DFT results

Within DFT-r2SCAN, Ag3SO4F (space group P-43m) (P = 4 GPa) is found to have a computed band gap of 1.20 eV. Ca2ThTe2S2 (space group Cmmm) was studied in SevenNet-0 (machine-learned potential), where its incompressibility equals 33 GPa. Within DFT-r2SCAN, CdHg2MgTe4 (space group I-4) (remark: without LO-TO splitting) is found to have a highest-frequency Γ mode without LO–TO splitting of 246 1/cm. HgGa4Bi4Te (space group R3m) (constrained to the HgGa4Sb4Te lattice) was studied in DFT-r2SCAN, where its min. optical phonon freq. at Γ (imag. as negative) equals 13.85 1/cm. VSTe (space group P3m1) was studied in HISS, where its computed band gap equals 0.00 eV. Hf2VMo2 (space group R-3m) (+2.4% [11-20] uniaxial strain) was studied in DFT-HSE06, where its computed band gap equals 0.00 eV. Within DFT-PBEsol, RbKAuAs (space group Ama2) is found to have an isotropic shear modulus μ (Hill approximation) of 9.27 GPa, a polycrystalline Young's modulus (Hill) of 24.29 GPa, an energy difference ΔE with respect to the P21/m phase of 2.38 meV per atom, a ν_VRH of 0.310 and a v_L (polycrystal) of 2.491 km s⁻¹. Au3Ni2In (space group P-6m2) was studied in PET-OMat-S (machine-learned potential), where its isotropic shear modulus μ (Hill approximation) equals 25.44 GPa, its polycrystalline Young's modulus (Hill) equals 71.49 GPa, its elastic modulus C11 equals 138.2 GPa, its elastic modulus C12 equals 110.6 GPa, its elastic modulus C13 equals 112.5 GPa and its elastic modulus C33 equals 204.1 GPa. Within CHGNet 0.3.0 (machine-learned potential), Pt2AuMg3 (space group P4/mmm) (P = 3 GPa) (remark: doubtful: it relaxed to a cell whose proportions differ from the given one's by over 8%; without LO-TO splitting) is found to have a highest-frequency Γ mode without LO–TO splitting of 218 1/cm. Within MN15, KBaSb (space group P6_3/mmc) is found to have a V/N of 39.7 Å³/atom. BeCdGe2P4 (space group I-4) was studied in DFT-HSE06, where its computed band gap equals 1.75 eV. Zr2PtSi2 (space group Immm) was studied in mBEEF, where its mean density of states in a window of roughly ±0.2 eV centred on E_F equals 0.525 states/eV per atom. Hf2NbRh6Zn3 (space group Immm) was studied in DFT (LDA), where its mean density of states in a window of roughly ±0.4 eV centred on E_F equals 0.459 states/eV per atom. Within DFT (LDA), Ti3NbN (space group Pm-3m) is found to have a mean density of states in a window of roughly ±0.4 eV centred on E_F of 0.719 states/eV per atom. Within DFT-r2SCAN, Ni3AgN (space group Pm-3m) (under biaxial strain of +3% in the (001) plane, other dimensions fixed) is found to have a computed band gap of 0.00 eV. Within DFT-HSE06, YCu2Si2 (space group I4/mmm) is found to have a computed band gap of 0.00 eV. MnGa (space group P2_13) (P = 10 GPa) was studied in DFT-HSE06 (remark: without LO-TO splitting), where its highest-frequency Γ mode without LO–TO splitting equals 258 1/cm. ZrAg5Ga (space group P4/mmm) (constrained to the ZrPd5Ga lattice) was studied in DFT-PBEsol, where its mean density of states in a window of roughly ±0.2 eV centred on E_F equals 0.892 states/eV per atom. Within DFT-r2SCAN, zinc-blende AlP (space group F-43m) (-0.5% biaxial strain in the (110) plane) is found to have a V/N of 20.3 Å³/atom. Within DFT-HSE06, HfMnRuRh (space group F-43m) is found to have an elastic modulus C44 of 101.4 GPa, a largest local spin magnetic moment μ_spin of 4.274 μ_B, a ν_VRH of 0.285, a v_L (polycrystal) of 5.194 km s⁻¹, a polycrystalline transverse sound velocity of 2.847 km s⁻¹ and a Debye temperature (elastic) of 378.1 K. SiSn (space group P-6m2) (P = 0.5 GPa) was studied in GFN1-xTB (tight binding), where its V/N equals 27.1 Å³/atom. Na4Ag2PSb (space group Amm2) was studied in HSE12s, where its computed lowest direct band-gap energy E_dir equals 1.162 eV and its hole effective mass (harmonic mean over directions) equals 0.498 m_e. Within DFT-r2SCAN, Hf2CuPdAl2 (space group C2/m) is found to have a V/N of 16.2 Å³/atom. HfTiSi2O8 (space group I-4m2) was studied in DFT-r2SCAN, where its theoretical density equals 5.553 g/cc, its average distance from each atom to its closest neighbor equals 1.693 Å, its a-axis length equals 6.437 Å, its unit-cell edge length c equals 5.925 Å, its mean interatomic distance between hafnium and its 8 nearest neighbouring atoms equals 2.163 Å and its mean interatomic distance between titanium and its 8 nearest neighbouring atoms equals 2.122 Å.